TASK on r2SCAN geometries run on β-Ga2O3 (C2/m) with 4.17% Mo occupancy of the Ga sublattice (N_Mo = 1.6×10²¹ cm⁻³), dopants: neutral and periodic, site neighbors: 6 O, lattice: undoped r2SCAN, SOC: off (remark: not checked against measurements) finished: theoretical mean energy of the second-lowest majority-spin Mo d level in the gap (above the valence band edge) = 2.91 eV, theoretical bottom of the second-lowest majority-spin Mo d level in the gap (above the valence band edge) = 2.87 eV, theoretical top of the second-lowest majority-spin Mo d level in the gap (above the valence band edge) = 2.94 eV, filling of the second-lowest majority-spin Mo d level in the gap = 100 %, share on Mo of the second-lowest majority-spin Mo d level in the gap = 79 %
HSE06 on r2SCAN geometries run on SnO2 (tetragonal, P42/mnm) with 4.17% Mo occupancy of the Sn site (1.1×10²¹ cm⁻³), neutral dopants on a regular lattice, r2SCAN cell of the dopant-free crystal, SOC off (remark: not checked against measurements) finished: theoretical mean energy of the second-lowest majority-spin Mo d level in the gap (above the valence band edge) = 2.18 eV, theoretical bottom of the second-lowest majority-spin Mo d level in the gap (above the valence band edge) = 2.16 eV, theoretical top of the second-lowest majority-spin Mo d level in the gap (above the valence band edge) = 2.20 eV, filling of the second-lowest majority-spin Mo d level in the gap = 100 %, share on Mo of the second-lowest majority-spin Mo d level in the gap = 70 %
TASK on r2SCAN geometries run on β polymorph of Ga2O3 (C2/m) with 9.5×10²⁰ molybdenum atoms per cm³ in place of 2.5% of its gallium atoms, dopants: neutral and periodic, site neighbors: 6 O, lattice: undoped r2SCAN, SOC: off (remark: not checked against measurements) finished: theoretical mean energy of the second-lowest majority-spin Mo d level in the gap (above the valence band edge) = 2.86 eV, theoretical bottom of the second-lowest majority-spin Mo d level in the gap (above the valence band edge) = 2.85 eV, theoretical top of the second-lowest majority-spin Mo d level in the gap (above the valence band edge) = 2.88 eV, filling of the second-lowest majority-spin Mo d level in the gap = 100 %, share on Mo of the second-lowest majority-spin Mo d level in the gap = 79 %